Computed values

transition-state theory on rev-vdW-DF2//r2SCAN+rVV10 run on β-Si3N4(0001) with 6.0 NH2 and 6.0 NH per nm², reaction N-Zr(NEtMe)3* + NH3 + NH3 → N-Zr(NH2)(NEtMe)2* + HNEtMe + NH3 (co-reactant's ligand exchange; following N-H* + Zr(NEtMe)4 → N-Zr(NEtMe)3* + HNEtMe; the grafted Zr is bonded to one NH and one NH2 of the surface), 1.50 nm² cell (remark: r2SCAN+rVV10 missed its lab check on barriers; a higher saddle may lie on the way) finished: log10(k_f/s⁻¹) at 100 °C starting from the adsorbed pre-reaction complex = -2.7, log10(k_f/s⁻¹) at 200 °C starting from the adsorbed pre-reaction complex = 0.3, log10(k_f/s⁻¹) at 300 °C starting from the adsorbed pre-reaction complex = 2.2, log10(k_f/s⁻¹) at 400 °C starting from the adsorbed pre-reaction complex = 3.6
PBE0-D3(BJ)/SMD//B3LYP-D4 run on aqueous cleavage of the Si-N bond of SiCl(OH)2-NHSiH3 (a cluster model of nitride with leftover Cl) by water (helped by NH3), 3 added explicit waters, c(etchant) = 1 mol/L, along the associative path (remark: this method missed its lab check) finished: G(reactant complex) − G(separated reactants) at 25 °C = 4.0 kJ/mol, Gibbs free energy of the first transition state (Si-O bond formation and 2 H transfers) relative to the separated reactants at 25 °C = 43.1 kJ/mol, relative Gibbs energy of intermediate 1 (adduct, 25 °C, separated reactants = 0) = 7.1 kJ/mol, G_rel of the 2nd TS (H transfer, 25 °C, reference: reactants at infinite separation) = 58.0 kJ/mol, G(INT2, adduct) − G(separated reactants) at 25 °C = -4.7 kJ/mol, G(TS3, Si-N breaking + H transfer) − G(separated reactants) at 25 °C = 16.0 kJ/mol
ωB97M-V//ωB97X-D3(BJ) run on TaI5 + CH3CH2OH → Ta(CH3CH2O)I4 + HI (gas-phase protonolysis) finished: Eckart tunnelling correction κ for the highest-energy TS at 100 °C = 1, Eckart tunnelling correction κ for the highest-energy TS at 200 °C = 1, Eckart tunnelling correction κ for the highest-energy TS at 300 °C = 1, Eckart tunnelling correction κ for the highest-energy TS at 400 °C = 1
r2SCAN run on an extra Ge atom in organosilicate glass (SiCOH) with one methyl group to each Si, Fermi level at mid-gap (remark: not checked against measurements; the glass is a bond-switching model; no lower charge was tried) finished: energetically favored charge state = 0.00 e
r2SCAN run on amorphous In-Ga-Zn oxide (In:Ga:Zn = 1:1:4), O atom (neighbours Ga at 1.83 Å (which has 4 O), Zn at 1.93 Å (4 O), Zn at 1.94 Å (4 O)), defect-free, quenched sample 5 (remark: not checked against measurements; a learned potential made the glass) finished: initial-state O 1s core-level binding energy shift relative to the O average in the defect-free film = -0.24 eV
HSE06 ΔSCF run on model of the nitrided Ge(001)–GeO2 interface, Ge atom (bonded to 1 F at 1.75 Å and 3 Ge at 2.40 to 2.44 Å; bonded to the added F; 1.1 Å into the Ge from the interface) at a Ge dangling bond (backed by three Ge) with added F (charge 0; 0.7 Å into the Ge from the interface) in a stack (remark: atoms' shifts narrowly missed their lab check; one small model of the interface) finished: ΔE_B(Ge 2p) referenced to the mean E_B inside the Ge without the defect = 0.61 eV
ωB97M-V/SMD//B3LYP-D4 with 12 explicit outer waters run on [Sr(HSO4)(H2O)7]⁺(aq), square antiprismatic, singlet, ligand bound by 1 sulfuryl O, protonated at sulfuryl O; ligand, in any protonation state: sulfate finished: intrinsic atomic orbital charge summed over the explicit outer waters = 0.28 e
rev-vdW-DF2 run on saddle point for P migration into the Si-terminated (10-12) surface of TaSi2, P areal density 1.0 nm⁻², path endpoints: lowest-energy subsurface sites ≤ 2.15 Å and 2.15–4.3 Å deep (remark: rough, as the saddle is mainly a motion of other atoms; the saddle leads to a state with a displaced host atom) finished: lower frequency of the two P modes orthogonal to the reaction coordinate in a rigid host = 363 cm^-1, frequency ν of the stiffer of the two P vibrations perpendicular to the diffusion path, host held fixed = 504 cm^-1
harmonic transition-state theory on r2SCAN+rVV10//rev-vdW-DF2 run on Ru(cyclo-CH2CHCHCHCHCH)(CO)3* → Ru(CO)3* + cyclo-CH2CHCHCHCHCH* on Ru(0001) (remark: the same calculation in rev-vdW-DF2 missed its lab check on barriers; a ligand is bound by another atom than usual; the saddle is mainly another motion than the bond's breaking) finished: log10 of the reverse rate constant in s⁻¹ at 300 °C, per site at unit coverages = 2.7
RPBE//rev-vdW-DF2 run on cyclo[C(CHCH)CHCHCHCH]* ⟶ cyclo[C(CHC)CHCHCHCH]* + H* on Ni2Al3(10-11) with Al termination finished: E_a from the adsorbed reactant = 0.98 eV
r2SCAN ΔSCF on r2SCAN+rVV10 geometries run on bare α-quartz SiO2(0001), closed by siloxane bridges, C atom (in C9H24HfN3; bonded to 3 H and N; one of 3 alike) of the adsorbed product of the step Hf(NEtMe)4 → Hf(NEtMe)3* + NEtMe*, coverage 0.70 per nm² (remark: not checked against measurements; the product may have lower forms) finished: core-level shift of C 1s, referenced to C bonded to 3 H and N in isolated Hf(NEtMe)4, mean of 4 such atoms = 0.31 eV, initial-state term of the C 1s BE shift, ref. C bonded to 3 H and N in gaseous Hf(NEtMe)4 (average of 4 such atoms) = 0.74 eV, final-state (screening) contribution to the C 1s core-level shift relative to C bonded to 3 H and N in gaseous Hf(NEtMe)4, a mean over 4 such atoms = -0.43 eV
r2SCAN run on non-crystalline Ga2O3, O atom (bonded to 3 Ga; 3.52 Å from the defect) at an O vacancy holding two H (charge +2; as one H on metal and a hydroxyl; the missing O was bonded to 3 Ga; nearest metals Ga at 1.9 Å, Ga at 2.3 Å, Ga at 2.5 Å, Ga at 2.7 Å and Ga at 2.9 Å) (remark: such values missed their lab check; a learned potential made the glass) finished: oxygen-17 quadrupolar coupling C_Q = 4.70 MHz, η_Q = 0.31
r2SCAN run on missing O atom near the interface of amorphous ZrO2 with amorphous SiO2, z = 4.0 Å into a-ZrO2 (z = 0 at interface 2), bonding neighbors: 3 Zr (remark: one site in one model; a nearby site is lower; a lower state of another sort isn't counted; a lower structure may be missing; the same calculation in HSE06 missed its lab check) finished: +2/+1 trap level above the valence band edge of amorphous ZrO2 = 2.15 eV
rev-vdW-DF2 run on CH3N(CH)CHC(CH2)O adsorbate on a Ni/Si-terminated NiSi(010) slab (bulk axes b < a < c) (remark: this method missed its lab check) finished: energy of formation from CH4(g), NH3(g), H2O(g) and H2(g) = 4.25 eV
HISS run on interstitial fluorine in amorphous gallium zinc oxide (Ga:Zn = 2:1), site where it relaxes to a fluoride ion in the -1 charge state, F coordinated to Zn (1.97 Å) and Ga (2.09 Å), Fermi level at the CBM, relative to ½F2 (remark: a learned potential made the glass; not checked against measurements; one site in one model; includes a lasting rearrangement of the glass) finished: formation energy in charge state -1 = -3.98 eV
r2SCAN run on monoclinic ZrO2 (P21/c), Ag on Zr's site, net spin 0 μB at charge +1 and 1 μB at charge 0 (remark: the same atoms are lower as another defect; the spin is unsure; one charge is never the lowest (negative U); the host also self-traps holes; such energies were too low in their lab check) finished: vertical excitation energy from the VBM to the defect level, initial charge state +1 = 2.33 eV
r2SCAN run on titanium nitride TiN (Fm-3m), (100) cleavage with B occupying interstitial sites on the fracture plane, areal density of B 2.79 per nm² (1 every 4 planar primitive cells), neutral cell, cut across a 2.12 Å interlayer gap, mixed Ti/N termination on each face (remark: not checked against measurements) finished: change in the work of rigid separation from the pure host value, per boron atom = -1.76 eV, critical cleavage stress σ_c for rigid separation = 28.7 GPa, relative change in cohesive strength (peak traction) vs. the pure crystal = -10.5 %
LAK with a full core hole on r2SCAN geometries run on amorphous In-Ga-Zn oxide (In:Ga:Zn = 2:1:3), O atom (neighbours In at 2.14 Å (which has 5 O), In at 2.24 Å (6 O), In at 2.26 Å (5 O), In at 2.30 Å (6 O)), defect-free, quenched sample 4, 1 eV broadening, energy scale calibrated to ZnO's measured peak (remark: such values missed their lab check; a learned potential made the glass) finished: rising-edge energy at 0.25 Mb in the O K-edge absorption spectrum = 531.42 eV, O K-edge XAS intensity-weighted average energy (IWAE, 528–548 eV) = 538.16 eV, location of the 1st of 3 maxima in the O K-edge absorption cross-section = 532.9 eV, O K-edge XAS peak position (peak 2 of 3) = 537.7 eV, O K-edge XANES peak position (peak 3 of 3) = 546.8 eV
r2SCAN run on h-BN (P63/mmc), complex of an interstitial H atom and B-site Si, at the measured lattice, charge 0, atom: N with 3 B at 1.45 to 1.46 Å, 2.9 Å from the defect finished: N Bader charge q (ground state) = -2.22 e, defect-induced change in the Bader charge on nitrogen = 0.00 e
HISS run on an O vacancy near the interface of amorphous Al2O3 on ZnO(11-20), 3.9 Å into the ZnO from interface 2, at a site bonded to 4 Zn (remark: one site in one model; shallow levels aren't counted) finished: energetically favoured charge state with E_F at the top of the ZnO valence band = 2 e, charge state with the lowest formation energy for E_F at the CBM of ZnO = 0.00 e
RPBE//r2SCAN+rVV10 run on Ge(110), with one H on each top Ge atom, etch step (*Ge)(*GeH)2Ge• + Cl2(g) → (*Ge)(*GeH)2GeCl + Cl(g) (the dangling bond taking Cl from Cl2), 1.36 nm² cell (remark: not checked against measurements; without the halogen atom's spin-orbit coupling) finished: E_ads of the reactant (negative if bound) = 0.05 eV
PBE0-D3(BJ)//ωB97X-D3(BJ) run on gas-phase formation of Ti(CH3)3I and Al(CH3)2I from Ti(CH3)2I2 and Al(CH3)3 via ligand exchange (remark: not checked against measurements) finished: ΔH of reaction at 298 K = 17.6 kJ/mol
BEEF-vdW on rev-vdW-DF2 geometries run on pristine (110) surface of rutile SnO2, ordered monolayer of the thiol C11H22S (R-SH → RS* + H*, R = undec-10-enyl, H* on a surface anion), surface density 3.11 molecules per nm², 2 in each cell (remark: this kind of calculation missed its lab check; sensitive to the slab's thickness; such changes were mostly too negative) finished: coating-induced vacuum level shift without band bending = -1.14 eV
r2SCAN run on amorphous InGaZnO4 of low density (5.53 g/cm³), O atom (neighbours Ga at 1.91 Å (which has 4 O), Zn at 1.92 Å (2 O), Zn at 2.12 Å (4 O), In at 2.27 Å (6 O); 3.37 Å from the defect) at an O vacancy holding one H (charge 0; as H on metal; the missing O was bonded to 1 In and 2 Zn; nearest metals Zn at 1.5 Å, Zn at 2.2 Å, In at 2.3 Å, Ga at 3.0 Å and Zn at 3.4 Å) (remark: not checked against measurements; a learned potential made the glass; it may ionize in a larger cell; this form is never the stable one in HSE06) finished: contact hyperfine parameter for O-17 = -54.9 MHz, principal ¹⁷O hyperfine coupling constant of smallest magnitude = -48.3 MHz, oxygen-17 principal hyperfine parameter A of intermediate magnitude = -48.7 MHz, principal ¹⁷O HFCC (largest in magnitude) = -67.5 MHz
r2SCAN+rVV10 run on a 5-atom Co cluster on monolayer MoTe2 (remark: this method missed its lab check; reactions weren't searched for, so a lower one may exist) finished: energy of a surface-bond-breaking form relative to the ground-state intact form = -4.44 eV
rev-vdW-DF2 with spin-orbit coupling run on bilayer of MoSiGeN4 (N-Ge-N-Mo-N-Si-N from the bottom) on MoSi2N4 in AbBcBbA CbBaBbC stacking, site letters run upward, cations lowercase and anions uppercase, layers constrained to equal in-plane lattice constants (remark: not checked against measurements) finished: Γ-point valence band edge referenced to the upper vacuum level = -4.944 eV, projected weight of the highest-energy valence band state on layer 1 from the bottom = 98 %, projected weight of the highest-energy valence band state on layer 2 from the bottom = 2 %, vacuum-aligned CBM at K (top-side vacuum reference) = -3.946 eV, fraction of the CBM state localized on layer 1 from the bottom = 0.00 %, fraction of the CBM state localized on layer 2 from the bottom = 100 %
DD-PBE0 on HSE06 geometries run on wurtzite AlN (P63mc), Hf on Al's site next to Mg on Al's site, charge +1, spin 1/2, about Cs symmetry, nucleus: Mg with 4 N at 1.99 to 2.18 Å, part of the defect, 2.18 Å from the atom with the most spin (remark: the isotropic part lacks core polarization) finished: isotropic hyperfine constant a(²⁵Mg) = 7.78 MHz, b(²⁵Mg) = (A∥ − a)/2 = -2.20 MHz
HSE06 on r2SCAN geometries run on amorphous In-Ga oxide (In:Ga = 3:1), O atom (bonded to 3 Ga; to 4 Ga without the defect; 3.72 Å from the defect) at interstitial H (charge -1; as a hydroxyl; nearest metals Ga at 2.4 Å, In at 2.6 Å, In at 2.7 Å, In at 2.8 Å and In at 2.9 Å) (remark: such values missed their lab check; a learned potential made the glass; metals trap two of the electrons, and in HSE06 such forms are almost never as stable as charge +1; includes a lasting rearrangement of the glass) finished: oxygen-17 quadrupolar coupling C_Q = 3.33 MHz
ωB97M-V/C-PCM//B3LYP-D4 run on the aqueous cleavage of the Ge-O bond of GeH2(GeH3)-OH (a cluster model of germanium) by water, 3 further explicit waters, in pure water, associative path (remark: this method missed its lab check) finished: largest free energy barrier at 25 °C measured from the reactants or any preceding minimum = 108.5 kJ/mol, log10 of the per-bond transition state theory rate in s⁻¹ at 25 °C in pure H2O = -6.2
optB88-vdW//rev-vdW-DF2 run on CH2CC* → CHCC* + H* on the Al-terminated NiAl(100) surface (remark: the same calculation in rev-vdW-DF2 missed its lab check) finished: E_a from the adsorbed reactant = 1.40 eV
r2SCAN-D4/SMD//B3LYP-D4 run on cleavage of the Zr–O bond by H3PO4 in water for the Zr(OH)3-OZr(OH)3 cluster model of ZrO2, no additional explicit H2O molecules, 1 mol/L etchant, path in which the incoming group first binds to the metal (remark: this method missed its lab check; includes the metal's uptake of water; the metal may hold too few waters; forms with a further bridge, which can be much lower, were left out) finished: G(reactant complex) − G(separated reactants) at 25 °C = -27.9 kJ/mol, Gibbs free energy of the first intermediate (bond intact, new non-water ligand on the metal) relative to the separated reactants at 25 °C = -35.2 kJ/mol, relative Gibbs energy ΔG of INT2 (bond uncleaved, incoming non-water group bound to the metal, 25 °C, separated reactants as zero) = -73.5 kJ/mol, ΔG‡ for H transfer via TS3 measured from the separated reactants at 25 °C = -52.3 kJ/mol, ΔG of INT3 vs. separated reactants (bond intact, new ligand other than H2O on the metal, 25 °C) = -47.5 kJ/mol, Gibbs energy of the Zr–O bond-forming transition state TS4 referenced to infinitely separated reactants at 25 °C = -43.3 kJ/mol
HSE06 run on silicon on the gallium site near the interface of SiO2 on polar-face GaN, d = 3.3 Å from interface 1 into GaN, (0001) Ga-face of GaN abutting SiO2, NN: 4 N (remark: one site in one model; one charge is only metastable; this method missed its lab check) finished: E(0/-1) − E_V, with E_V of GaN = 3.60 eV, energy from the 0/-1 defect transition level up to the GaN CBM = -0.39 eV, 0/-1 trap level above the valence band edge of amorphous SiO2 = 4.62 eV, trap level (0/-1) below E_C of a-SiO2 = 2.85 eV